Cr<sub>4</sub>MoNb [No. 216], neutral chromium vacancy, 24-atom simulation cell; r²SCAN+rVV10; density of states within about 0.4 eV of the Fermi energy: 1.060 states/eV per atom
Ga<sub>3</sub>Ta<sub>2</sub>Hf<sub>3</sub> [No. 193]; AM05; density of states within about 0.4 eV of the Fermi energy: 0.565 states/eV per atom
Mo<sub>2</sub>NbTiN<sub>4</sub> [No. 187], neutral molybdenum vacancy, 32-atom simulation cell; r2SCAN; density of states within about 0.4 eV of the Fermi energy: 0.365 states/eV per atom
Al<sub>3</sub>Ni<sub>2</sub>PdHf<sub>3</sub> [No. 189]; r2SCAN; density of states within about 0.4 eV of the Fermi energy: 0.408 states/eV per atom